Relaxed structures from a DFT study of an Al vacancy near the interface of SiO2 on the polar faces of Al0.25Ga0.75N

They can include metastable forms and reference structures, such as a clean host or a free molecule. Learned potentials proposed many of the starting structures, and made any amorphous part.

A periodic cell (Al19Ga59H6N75O73Si33, charge -3), relaxed in r2SCAN:
265
Lattice="11.4786 0 0 -0.4415 11.4701 0 0.8757 -0.6175 24.9292" pbc="T T T"
N 2.269 8.838 0.411
N 8.474 7.177 0.48
N 9.376 4.15 0.643
N 5.402 7.921 0.646
N 4.6 11.054 0.557
N 6.222 4.886 0.711
N 3.272 5.712 0.688
N 0.134 6.44 0.679
N 1.845 0.405 0.829
N 7.197 1.893 0.828
N 1.007 3.386 0.822
N 10.734 9.56 0.812
N 7.759 10.324 0.796
N 10.351 1.131 0.888
N 4.104 2.695 0.914
Ga 10.269 7.712 1.238
Ga 4.074 9.29 1.214
Ga 3.718 0.845 1.305
Ga 11.123 4.689 1.33
Ga 8.007 5.397 1.256
Ga 1.896 7.026 1.259
Ga 7.192 8.517 1.304
Al 1.027 10.061 1.288
Ga 6.766 0.081 1.37
Ga 8.979 2.384 1.396
Ga 2.76 3.967 1.418
Al 4.998 6.166 1.362
Al 9.459 10.852 1.419
Al 0.565 1.649 1.452
Ga 5.884 3.156 1.486
N 3.693 0.862 3.242
N 8.002 5.433 3.221
N 4.973 6.204 3.248
N 1.941 7.005 3.228
N 10.244 7.717 3.197
N 7.122 8.464 3.214
N 4.077 9.204 3.171
N 1.08 9.98 3.184
N 6.743 0.08 3.281
N 0.599 1.643 3.301
N 8.945 2.396 3.308
N 2.772 3.997 3.337
N 11.135 4.685 3.26
N 9.427 10.798 3.264
N 5.868 3.202 3.372
Al 5.393 7.983 3.846
Ga 1.935 0.331 3.885
Ga 10.282 1.118 3.917
Ga 4.099 2.646 3.937
Ga 0.998 3.433 3.936
Ga 9.353 4.185 3.931
Al 6.284 4.957 3.921
Al 3.233 5.742 3.899
Ga 0.131 6.474 3.868
Ga 8.47 7.217 3.891
Al 2.366 8.756 3.877
Ga 10.743 9.51 3.864
Ga 7.169 1.85 4.031
Ga 7.623 10.273 3.957
Ga 4.552 11.024 3.967
N 5.374 8.011 5.746
N 1.868 0.358 5.818
N 10.274 1.113 5.838
N 6.269 4.999 5.804
N 3.194 5.74 5.797
N 0.155 6.433 5.832
N 8.492 7.179 5.826
N 2.353 8.674 5.79
N 10.782 9.495 5.797
N 7.745 10.135 5.79
N 4.323 10.927 5.799
N 7.194 2.028 5.862
N 4.072 2.653 5.869
N 0.964 3.448 5.863
N 9.441 4.217 5.86
Ga 3.701 0.82 6.442
Ga 0.551 1.624 6.434
Ga 8.908 2.378 6.44
Ga 2.756 3.942 6.444
Al 11.149 4.691 6.442
Al 1.886 6.956 6.406
Ga 10.251 7.731 6.406
Al 4.109 9.256 6.408
Ga 1.053 10.018 6.4
Ga 9.364 10.771 6.399
Ga 5.879 3.168 6.477
Ga 8.042 5.421 6.492
Ga 4.979 6.255 6.484
Ga 7.146 8.518 6.452
N 11.151 4.661 8.334
N 1.893 6.937 8.319
N 4.14 9.196 8.336
N 9.396 10.775 8.345
N 3.62 0.888 8.426
N 0.588 1.59 8.383
N 8.948 2.393 8.371
N 2.778 3.908 8.394
N 10.229 7.737 8.362
N 7.098 8.452 8.432
N 1.026 10.071 8.39
N 5.814 3.239 8.45
N 7.997 5.42 8.461
N 5.022 6.236 8.493
N 6.712 0.109 8.74
Al 1.893 0.37 8.931
Ga 10.248 1.1 8.934
Al 4.093 2.665 8.935
Ga 0.078 6.455 8.917
Ga 2.361 8.742 8.866
Ga 7.59 10.284 8.916
Ga 4.537 11.018 8.934
Ga 7.164 1.895 8.982
Ga 0.997 3.386 9.015
Ga 9.377 4.153 9.012
Ga 3.248 5.671 9.025
Ga 10.695 9.515 8.955
Al 6.284 4.94 9.128
Ga 8.463 7.221 9.069
Al 5.397 8.001 9.121
N 4.055 2.685 10.804
N 0.122 6.481 10.847
N 2.313 8.688 10.827
N 1.88 0.368 10.887
N 10.256 1.114 10.856
N 9.416 4.103 10.941
N 7.683 10.226 10.885
N 7.246 1.947 10.979
N 0.971 3.301 10.974
N 3.173 5.711 11.035
N 8.503 7.207 11.026
N 10.726 9.534 10.962
N 4.436 10.958 11.031
N 6.285 4.932 11.112
N 5.324 8.052 11.112
Al 1.841 6.949 11.167
Ga 1.038 10.023 11.247
Ga 6.75 0.089 11.343
Ga 3.699 0.905 11.285
Ga 9.375 10.816 11.433
Al 0.497 1.535 11.511
Ga 11.178 4.669 11.503
Al 8.98 2.363 11.554
Ga 5.821 3.066 11.594
Ga 2.728 3.865 11.664
Ga 8.14 5.392 11.674
Ga 10.28 7.723 11.694
Ga 7.197 8.523 11.658
Al 3.924 9.269 11.69
Ga 4.958 6.223 11.791
O 11.723 0.967 13.144
O 5.243 2.17 13.13
O 6.918 -0.101 13.168
H 2.768 3.778 13.191
O 11.41 5.147 13.248
H 10.51 7.874 13.204
O 2.959 9.294 13.221
O 9.331 2.166 13.254
O 8.717 5.299 13.409
O 7.525 8.898 13.438
O 4.961 6.206 13.647
O 9.078 11.057 13.727
Si 10.307 1.082 13.924
Si 7.487 10.422 13.95
Si 10.12 5.253 14.191
Si 5.347 2.387 14.707
Si 3.151 9.256 14.831
O 6.46 3.573 14.93
Si 4.301 6.357 15.101
O 4.292 10.359 15.057
O 3.847 2.733 15.229
O 10.24 4.025 15.246
O 10.171 6.559 15.205
O 3.098 5.26 15.284
O 3.595 7.791 15.283
O 10.695 1.467 15.459
O 6.954 10.496 15.496
O 5.842 1.167 15.65
O 1.255 3.247 15.671
Si 2.784 3.771 15.837
O 1.846 9.553 15.782
Si 5.475 11.049 15.893
Si 11.165 2.947 15.977
O 7.914 5.532 16.063
Si 7.275 4.029 16.235
O 5.313 6.329 16.407
Si 9.072 6.661 16.364
O 8.676 8.241 16.582
O 10.908 9.708 16.701
O 8.312 2.919 16.794
Si 0.977 9.425 17.146
O 3.059 3.816 17.416
O 6.179 4.132 17.441
Si 9.47 9.399 17.405
O 5.128 10.658 17.421
O 10.796 3.023 17.573
O 8.558 10.716 17.712
Si 5.769 5.65 17.817
O 9.638 6.224 17.825
O 1.073 7.978 17.929
Si 9.261 2.921 18.118
O 1.482 10.57 18.209
O 7.074 6.242 18.631
Si 3.204 4.64 18.771
O 4.507 5.611 18.818
O 1.918 5.602 18.941
O 9.893 8.905 18.895
Si 5.473 -0.371 18.964
O 9.091 1.562 18.959
Si 8.608 5.762 18.992
Si 8.534 0.056 19.064
O 4.512 0.936 19.101
O 8.797 4.149 19.089
O 6.963 0.101 19.339
Si 1.455 7.114 19.273
Si 1.729 -0.347 19.733
O 3.391 3.463 19.847
O 4.533 9.79 19.808
O 2.118 1.208 19.936
O 2.7 7.875 19.961
Si 3.601 1.881 20.078
Si 10.02 9.832 20.227
O 11.233 10.886 20.151
O 11.699 6.889 20.32
O 9.053 6.468 20.365
O 8.708 10.751 20.35
Si 3.34 9.156 20.718
O 2.202 10.306 20.781
Si 10.321 7.123 21.131
O 10.195 8.72 21.359
O 4.357 1.893 21.492
O 5.76 -0.282 22.088
O 3.658 8.673 22.235
Si 5.245 1.143 22.595
O 10.19 6.476 22.636
O 6.161 8.623 23.113
O 5.337 4.162 23.211
O 11.483 4.256 23.244
O 1.564 7.304 23.189
O 6.455 1.923 23.336
O 10.199 1.915 23.319
O 8.77 4.085 23.317
O 2.746 4.712 23.299
O 1.533 0.872 23.438
O 7.421 6.258 23.363
O 8.188 -0.572 23.499
O 4.694 6.589 23.489
O 8.749 8.337 23.511
Si 2.686 8.386 23.538
Ga 6.004 10.353 23.538
O 1.987 9.869 23.607
O 10.317 10.364 23.562
O 4.103 0.662 23.709
Ga 7.014 3.709 23.722
Ga 1.176 5.568 23.672
Si 8.969 6.758 23.687
Si 10.197 3.454 23.764
Si 4.197 5.067 23.825
Si 6.155 7.227 23.811
Ga 11.27 0.599 23.864
Si 2.693 -0.057 24.01
Si 8.851 9.865 23.968
H 8.032 1.237 24.734
H 1.911 2.757 24.727
H 11.562 9.026 24.721
H 5.057 2.132 24.832

A periodic cell (Al19Ga59H6N75O73Si33, charge -2, net moment 1 μB), relaxed in r2SCAN:
265
Lattice="11.4786 0 0 -0.4415 11.4701 0 0.8757 -0.6175 24.9292" pbc="T T T"
N 2.291 8.832 0.429
N 8.493 7.166 0.485
N 4.62 11.052 0.571
N 9.4 4.147 0.665
N 6.241 4.883 0.73
N 3.292 5.707 0.711
N 0.156 6.436 0.701
N 5.42 7.919 0.666
N 1.872 0.405 0.844
N 7.222 1.892 0.847
N 1.03 3.384 0.841
N 10.756 9.555 0.833
N 7.782 10.321 0.825
N 10.375 1.126 0.907
N 4.128 2.69 0.926
Ga 10.29 7.706 1.245
Ga 4.092 9.288 1.224
Ga 3.741 0.843 1.314
Ga 11.148 4.686 1.347
Ga 8.028 5.392 1.265
Ga 1.918 7.023 1.276
Ga 7.214 8.507 1.304
Al 1.052 10.059 1.295
Ga 6.784 0.081 1.368
Ga 9.008 2.381 1.408
Ga 2.785 3.961 1.433
Al 5.019 6.162 1.378
Al 9.486 10.85 1.429
Al 0.592 1.646 1.463
Ga 5.905 3.155 1.498
N 8.032 5.436 3.24
N 1.967 7.003 3.249
N 10.271 7.716 3.214
N 7.154 8.469 3.235
N 4.103 9.202 3.189
N 1.105 9.978 3.199
N 6.769 0.081 3.298
N 3.723 0.857 3.256
N 0.627 1.638 3.316
N 8.98 2.396 3.326
N 11.166 4.683 3.281
N 5.003 6.205 3.269
N 9.451 10.794 3.288
N 5.899 3.199 3.389
N 2.803 3.991 3.356
Ga 1.963 0.329 3.897
Ga 10.318 1.123 3.937
Ga 9.386 4.188 3.944
Al 6.313 4.956 3.935
Al 3.26 5.739 3.913
Ga 0.16 6.473 3.885
Ga 8.505 7.213 3.901
Al 5.416 7.981 3.862
Al 2.39 8.754 3.893
Ga 10.78 9.504 3.872
Ga 7.648 10.279 3.89
Ga 7.206 1.86 4.031
Ga 4.129 2.641 3.953
Ga 1.029 3.428 3.953
Ga 4.568 11.017 3.972
N 1.912 0.351 5.83
N 6.31 4.991 5.822
N 3.224 5.74 5.814
N 8.521 7.224 5.849
N 5.401 8.009 5.77
N 2.376 8.681 5.809
N 10.792 9.503 5.814
N 7.83 10.091 5.781
N 4.386 10.919 5.814
N 10.32 1.119 5.865
N 7.249 2.007 5.869
N 4.113 2.644 5.884
N 0.996 3.444 5.881
N 9.471 4.233 5.877
N 0.181 6.441 5.854
Al 1.918 6.959 6.43
Al 4.13 9.254 6.44
Ga 1.085 10.026 6.439
Ga 3.744 0.809 6.468
Ga 0.611 1.622 6.475
Ga 8.955 2.391 6.467
Ga 5.92 3.15 6.493
Ga 2.791 3.936 6.458
Al 11.187 4.693 6.464
Ga 8.074 5.432 6.516
Ga 5.004 6.239 6.504
Ga 10.297 7.737 6.455
Ga 7.139 8.468 6.52
Ga 9.466 10.802 6.47
N 1.929 6.939 8.339
N 3.667 0.878 8.439
N 0.646 1.572 8.422
N 8.995 2.386 8.393
N 2.814 3.903 8.4
N 11.191 4.657 8.352
N 10.278 7.756 8.408
N 4.178 9.202 8.364
N 1.074 10.077 8.413
N 9.454 10.762 8.396
N 5.862 3.227 8.457
N 8.04 5.43 8.478
N 5.062 6.237 8.507
N 7.136 8.458 8.471
N 6.778 0.093 8.669
Al 4.13 2.656 8.94
Ga 0.117 6.45 8.944
Ga 2.393 8.749 8.905
Al 1.958 0.356 9.021
Ga 10.304 1.101 8.981
Ga 7.208 1.877 8.999
Ga 1.038 3.378 9.042
Ga 9.419 4.151 9.03
Ga 3.284 5.664 9.031
Ga 7.646 10.285 8.987
Ga 4.594 11.033 8.965
Al 6.322 4.933 9.136
Ga 8.513 7.226 9.107
Ga 10.786 9.524 9.057
Al 5.423 8.002 9.153
N 4.089 2.706 10.791
N 2.369 8.669 10.848
N 10.305 1.108 10.895
N 0.16 6.472 10.874
N 7.739 10.235 10.939
N 1.967 0.367 10.98
N 7.276 1.937 11.001
N 1.002 3.294 10.997
N 9.447 4.097 10.951
N 3.212 5.703 11.03
N 4.506 10.992 11.04
N 6.319 4.928 11.109
N 8.547 7.219 11.056
N 10.841 9.552 11.065
Al 1.885 6.937 11.158
N 5.353 8.064 11.157
Ga 6.805 0.092 11.416
Ga 3.786 0.956 11.427
Ga 11.21 4.66 11.527
Ga 1.181 10.026 11.542
Ga 9.448 10.808 11.501
Al 0.551 1.523 11.564
Al 9.019 2.36 11.573
Ga 5.838 3.063 11.587
Ga 2.762 3.869 11.663
Ga 8.166 5.39 11.669
Ga 10.337 7.726 11.736
Ga 7.236 8.523 11.702
Al 3.949 9.32 11.654
Ga 4.985 6.208 11.798
O 5.117 2.043 13.069
O 2.66 9.688 13.121
O 6.95 -0.085 13.226
O 11.733 0.949 13.196
H 2.794 3.786 13.187
O 9.34 2.147 13.272
O 11.393 5.126 13.277
H 10.546 7.845 13.251
O 8.692 5.263 13.404
O 7.532 8.896 13.484
O 4.983 6.069 13.643
O 9.093 11.041 13.783
Si 10.309 1.074 13.967
Si 7.501 10.416 14.009
Si 10.088 5.24 14.196
Si 5.24 2.313 14.657
O 3.312 7.729 14.74
Si 3.003 9.302 14.696
O 6.401 3.467 14.819
O 4.357 10.131 14.921
Si 4.165 6.372 14.992
O 3.762 2.732 15.185
O 10.11 6.559 15.188
O 10.166 4.022 15.26
O 3.013 5.251 15.275
O 10.649 1.466 15.507
O 6.92 10.491 15.54
O 5.665 1.067 15.591
O 1.174 3.25 15.698
Si 2.709 3.762 15.834
O 1.869 9.579 15.826
Si 5.391 10.957 15.846
O 7.774 5.597 15.944
Si 11.086 2.958 16.016
Si 7.149 4.082 16.114
Si 8.97 6.68 16.306
O 5.085 6.564 16.362
O 8.637 8.274 16.54
O 10.905 9.69 16.662
O 8.165 3.006 16.77
O 5.97 4.262 17.221
Si 0.957 9.419 17.166
O 4.928 10.589 17.35
O 2.989 3.795 17.409
Si 9.459 9.413 17.363
O 10.658 3.059 17.595
Si 5.613 5.766 17.701
O 8.585 10.755 17.65
O 9.495 6.204 17.768
O 1.058 7.956 17.911
Si 9.105 2.972 18.099
O 1.43 10.555 18.246
O 6.939 6.294 18.53
Si 3.136 4.628 18.76
O 4.4 5.65 18.756
Si 5.375 -0.427 18.898
O 8.915 1.599 18.911
Si 8.455 5.795 18.944
O 9.872 8.93 18.86
Si 8.469 0.057 18.987
O 1.832 5.564 18.963
O 4.467 0.913 19.08
O 8.617 4.181 19.082
O 6.892 -0.011 19.199
Si 1.383 7.088 19.27
Si 1.683 -0.355 19.771
O 3.382 3.453 19.831
O 4.449 9.757 19.782
O 2.097 1.195 19.971
O 2.614 7.84 19.993
Si 3.585 1.869 20.073
Si 9.955 9.853 20.201
O 11.184 10.894 20.186
O 8.921 6.513 20.307
O 11.588 6.899 20.273
O 8.649 10.783 20.288
Si 3.277 9.126 20.72
O 2.146 10.281 20.814
Si 10.207 7.134 21.078
O 10.074 8.729 21.332
O 4.37 1.884 21.474
O 5.785 -0.283 22.081
O 3.648 8.654 22.23
Si 5.259 1.141 22.583
O 10.122 6.461 22.574
O 6.157 8.622 23.134
O 5.348 4.161 23.23
O 1.562 7.303 23.217
O 6.465 1.922 23.336
O 10.219 1.914 23.345
O 11.482 4.277 23.262
O 2.757 4.699 23.326
O 8.783 4.085 23.351
O 7.411 6.248 23.379
O 8.206 -0.578 23.528
O 1.551 0.867 23.459
O 4.691 6.59 23.516
Si 2.699 8.375 23.548
Ga 6.019 10.357 23.536
O 8.745 8.325 23.553
O 2.008 9.861 23.637
O 10.337 10.349 23.59
O 4.124 0.657 23.707
Ga 7.024 3.703 23.731
Ga 1.194 5.566 23.688
Si 8.963 6.74 23.684
Si 10.213 3.454 23.784
Si 4.207 5.062 23.846
Si 6.156 7.225 23.828
Ga 11.288 0.589 23.875
Si 2.716 -0.061 24.021
Si 8.868 9.855 23.989
H 1.936 2.756 24.745
H 11.583 9.023 24.741
H 8.06 1.239 24.752
H 5.082 2.123 24.843

A periodic cell (Al19Ga59H6N75O73Si33, charge -2, net moment 1 μB), relaxed in r2SCAN:
265
Lattice="11.4786 0 0 -0.4415 11.4701 0 0.8757 -0.6175 24.9292" pbc="T T T"
N 2.277 8.832 0.424
N 8.48 7.169 0.481
N 4.607 11.05 0.572
N 9.381 4.142 0.661
N 6.226 4.878 0.729
N 3.277 5.706 0.701
N 0.14 6.435 0.69
N 5.406 7.917 0.661
N 1.854 0.402 0.843
N 7.203 1.884 0.849
N 1.014 3.382 0.833
N 10.739 9.556 0.824
N 7.763 10.317 0.811
N 10.354 1.126 0.906
N 4.114 2.688 0.935
Ga 10.275 7.707 1.236
Ga 4.079 9.287 1.221
Ga 3.726 0.838 1.316
Ga 11.13 4.685 1.334
Ga 8.014 5.394 1.257
Ga 1.903 7.022 1.263
Ga 7.199 8.509 1.308
Al 1.034 10.056 1.289
Ga 6.772 0.072 1.381
Ga 8.984 2.377 1.41
Ga 2.768 3.962 1.423
Al 5.004 6.16 1.369
Al 9.463 10.846 1.428
Al 0.571 1.644 1.456
Ga 5.894 3.15 1.503
N 8.011 5.431 3.229
N 1.948 7.002 3.237
N 10.252 7.714 3.202
N 7.132 8.463 3.227
N 4.085 9.205 3.189
N 1.087 9.976 3.191
N 6.75 0.071 3.302
N 3.703 0.854 3.261
N 0.605 1.639 3.309
N 8.945 2.389 3.332
N 2.781 3.993 3.348
N 11.142 4.681 3.269
N 4.981 6.202 3.26
N 9.432 10.793 3.28
N 5.883 3.193 3.398
Al 5.402 7.98 3.85
Ga 1.939 0.327 3.883
Ga 10.292 1.113 3.922
Ga 4.104 2.643 3.941
Ga 1.006 3.429 3.938
Ga 9.361 4.185 3.929
Al 6.293 4.957 3.921
Al 3.24 5.74 3.901
Ga 0.139 6.473 3.867
Ga 8.482 7.214 3.891
Al 2.371 8.752 3.879
Ga 10.754 9.504 3.863
Ga 7.175 1.832 4.042
Ga 7.633 10.267 3.97
Ga 4.56 11.017 3.982
N 1.878 0.355 5.822
N 10.287 1.111 5.85
N 6.281 4.996 5.811
N 3.203 5.743 5.804
N 0.163 6.435 5.838
N 8.503 7.183 5.833
N 5.384 8.011 5.756
N 2.364 8.68 5.798
N 10.793 9.495 5.801
N 7.746 10.149 5.819
N 4.352 10.935 5.833
N 7.202 2.018 5.898
N 4.079 2.654 5.879
N 0.97 3.447 5.868
N 9.445 4.215 5.865
Ga 3.698 0.824 6.44
Ga 0.567 1.623 6.439
Ga 8.938 2.384 6.443
Ga 2.759 3.948 6.441
Al 11.159 4.694 6.439
Al 1.894 6.96 6.407
Ga 10.264 7.735 6.411
Ga 7.157 8.513 6.449
Al 4.115 9.252 6.413
Ga 1.062 10.019 6.406
Ga 9.387 10.765 6.399
Ga 5.874 3.182 6.477
Ga 8.053 5.427 6.492
Ga 4.985 6.256 6.483
N 11.161 4.667 8.332
N 1.902 6.945 8.325
N 4.148 9.204 8.348
N 3.632 0.894 8.43
N 0.607 1.591 8.393
N 8.967 2.399 8.376
N 2.785 3.916 8.391
N 10.241 7.75 8.371
N 7.105 8.457 8.441
N 1.04 10.078 8.399
N 9.419 10.776 8.355
N 5.824 3.246 8.452
N 8.007 5.427 8.462
N 5.03 6.243 8.498
N 6.737 0.126 8.611
Ga 10.272 1.104 8.939
Al 4.094 2.676 8.93
Ga 0.086 6.461 8.917
Ga 2.362 8.747 8.879
Ga 7.639 10.261 8.904
Ga 4.512 11.02 8.932
Al 1.906 0.371 8.955
Ga 7.189 1.95 8.976
Ga 1.007 3.393 9.015
Ga 9.394 4.168 9.009
Ga 3.254 5.676 9.023
Ga 10.726 9.52 8.981
Al 6.293 4.953 9.126
Ga 8.479 7.225 9.069
Al 5.401 8.003 9.128
N 4.059 2.706 10.792
N 0.124 6.489 10.848
N 2.323 8.692 10.842
N 1.911 0.373 10.917
N 10.27 1.121 10.858
N 9.415 4.109 10.934
N 7.653 10.277 10.865
N 7.239 1.925 10.956
N 0.976 3.311 10.97
N 3.18 5.717 11.03
N 8.506 7.228 11.024
N 10.743 9.553 10.993
N 4.488 10.996 10.982
N 6.295 4.932 11.104
N 5.321 8.07 11.127
Al 1.846 6.95 11.159
Ga 3.722 0.938 11.316
Ga 1.067 10.033 11.342
Ga 6.754 0.113 11.458
Al 0.514 1.548 11.518
Al 8.993 2.369 11.538
Ga 11.181 4.675 11.504
Ga 9.38 10.831 11.45
Ga 5.811 3.077 11.586
Ga 7.194 8.537 11.644
Ga 2.728 3.879 11.663
Ga 8.144 5.405 11.669
Ga 10.288 7.731 11.706
Al 3.925 9.314 11.674
Ga 4.96 6.221 11.791
O 5.209 2.096 13.087
O 6.925 -0.106 13.239
O 11.724 1.005 13.154
O 9.301 2.157 13.24
H 2.779 3.768 13.185
O 11.408 5.149 13.246
H 10.518 7.87 13.216
O 2.891 9.573 13.172
O 8.716 5.293 13.393
O 7.56 8.909 13.414
O 4.996 6.12 13.634
O 9.099 11.057 13.688
Si 10.302 1.1 13.921
Si 7.526 10.411 13.98
Si 10.114 5.254 14.186
Si 5.316 2.321 14.679
Si 3.116 9.268 14.768
O 6.448 3.496 14.872
O 3.373 7.7 14.949
Si 4.231 6.339 15.031
O 4.441 10.112 15.067
O 3.821 2.683 15.206
O 10.221 4.019 15.231
O 10.151 6.561 15.191
O 3.088 5.198 15.261
O 10.652 1.466 15.464
O 7.023 10.494 15.528
O 5.773 1.073 15.597
O 1.228 3.213 15.675
Si 2.764 3.722 15.836
O 1.894 9.596 15.804
Si 5.507 10.973 15.903
Si 11.133 2.945 15.986
O 7.855 5.565 15.99
Si 7.226 4.055 16.171
Si 9.034 6.672 16.334
O 5.197 6.468 16.371
O 8.683 8.262 16.565
O 10.928 9.711 16.687
O 8.25 2.963 16.786
Si 0.994 9.435 17.154
O 6.076 4.207 17.314
O 3.032 3.783 17.412
Si 9.488 9.41 17.398
O 5.129 10.64 17.43
O 10.738 3.043 17.571
Si 5.699 5.72 17.744
O 8.584 10.73 17.711
O 9.579 6.207 17.791
O 1.089 7.975 17.912
Si 9.198 2.949 18.112
O 1.486 10.571 18.227
O 7.018 6.273 18.565
Si 3.183 4.631 18.756
O 4.461 5.636 18.769
O 9.036 1.584 18.943
O 1.89 5.586 18.935
O 9.914 8.916 18.887
Si 5.471 -0.391 18.977
Si 8.541 5.781 18.965
Si 8.533 0.061 19.061
O 4.519 0.923 19.111
O 8.718 4.167 19.085
O 6.964 0.065 19.346
Si 1.435 7.103 19.264
Si 1.737 -0.344 19.752
O 3.413 3.465 19.838
O 4.523 9.767 19.81
O 2.129 1.212 19.948
O 2.668 7.863 19.975
Si 3.614 1.882 20.082
Si 10.026 9.839 20.226
O 11.244 10.888 20.172
O 8.998 6.5 20.329
O 11.657 6.883 20.288
O 8.722 10.769 20.346
Si 3.328 9.14 20.723
O 2.209 10.307 20.798
Si 10.281 7.123 21.102
O 10.172 8.718 21.354
O 4.369 1.9 21.497
O 5.761 -0.283 22.097
O 3.656 8.657 22.239
Si 5.249 1.145 22.603
O 10.158 6.459 22.602
O 6.158 8.622 23.132
O 5.341 4.157 23.224
O 1.56 7.302 23.205
O 10.199 1.91 23.337
O 8.773 4.085 23.343
O 11.481 4.258 23.263
O 2.749 4.703 23.312
O 6.459 1.917 23.355
O 7.413 6.251 23.374
O 8.193 -0.576 23.517
O 1.535 0.868 23.46
O 4.691 6.586 23.505
O 8.75 8.328 23.525
Si 2.691 8.378 23.544
Ga 6.009 10.354 23.544
O 1.999 9.864 23.625
O 10.324 10.355 23.582
O 4.107 0.666 23.721
Ga 7.016 3.702 23.733
Ga 1.182 5.564 23.678
Si 8.966 6.746 23.681
Si 10.2 3.449 23.779
Si 4.199 5.061 23.835
Si 6.153 7.223 23.823
Ga 11.271 0.592 23.875
Si 2.7 -0.06 24.021
Si 8.855 9.856 23.979
H 1.919 2.752 24.737
H 11.564 9.027 24.732
H 8.037 1.23 24.754
H 5.075 2.12 24.853
